DFT-PBEsol gives the neutral point defect V_Ca in tetragonal CaLa2SnO (P4/mmm) (30-atom cell, chemical potentials of the pure elements) a formation energy of 0.4 eV. PET-OMAD-S (machine-learned potential) gives orthorhombic HfSnS3Se (Imm2) a Hill-averaged shear modulus G_H of 25.47 GPa, a modulus of elasticity (Hill average) of 62.86 GPa, a VRH Poisson's ratio of 0.234, a v_L (polycrystal) of 3.629 km s⁻¹, a transverse sound velocity v_t of the polycrystalline aggregate of 2.139 km s⁻¹ and a θ_D^el of 246.4 K. r²SCAN+rVV10 gives the neutral point defect O_i in monoclinic BaSrGeO4 (P21/m) (28-atom cell, chemical potentials of the pure elements) a formation energy of 0.7 eV. DFT-PBEsol gives cubic RuPtP (F-43m) an electronic density of states near the Fermi level (within about 0.2 eV) of 0.336 states/eV per atom, an avg. Fermi velocity v_F of 8.604 10⁵ m/s, a Hill-averaged shear modulus G_H of 97.68 GPa, a modulus of elasticity (Hill average) of 260.7 GPa, an elastic modulus C11 of 530.8 GPa and an elastic modulus C12 of 127.9 GPa. r²SCAN+SOC predicts that tetragonal Sc4SiSe3(100) surface (I4/mmm) (13.5 Å slab) has a vacuum work function of 3.2 eV. PBEsol+SOC predicts that trigonal U2PN2(10-11) surface (P-3m1) (8.7 Å slab) (remark: doubtful) has a maximum atom-resolved spin moment of 1.459 Bohr magnetons and a maximum absolute site-resolved orbital moment m_orb of 1.777 Bohr magnetons. mBEEF predicts that the neutral point defect V_P (site 1 of 6) in monoclinic Ga3Al5P6As2 (Pm) (32-atom host supercell) has a M_tot per cell of 1 Bohr magnetons and a maximum atom-resolved spin moment of 0.139 Bohr magnetons. DFT-r2SCAN predicts that tetragonal SrCaCo4N4 (I422) (remark: doubtful: the cell and its end members may not have kept one structure) has a mixing energy relative to SrCo2N2 and CaCo2N2 in the I4/mcm structure of 5.856 meV atom⁻¹. PET-OMAD-S (machine-learned potential) predicts that fluorite-type PtSn2(311) surface (7.8 Å slab) has a surface energy γ of 0.9 J m⁻². DFT-r2SCAN gives the neutral point defect V_Ti in cubic TiCu5 (F-43m) (24-atom host supercell) a mean outward NN displacement Δr around the defect of 0.024 Å and a largest displacement of a host atom of 0.081 Å. DFT-r2SCAN gives monoclinic double perovskite Sr2InNbO6(010) surface (8.6 Å slab) a surface energy γ of 1.3 J m⁻². SevenNet-l3i5 (machine-learned potential) predicts that monoclinic Ag2SbF8 (C2/m) (remark: without LO-TO splitting) has a highest optical phonon frequency at Γ of 610 cm⁻¹.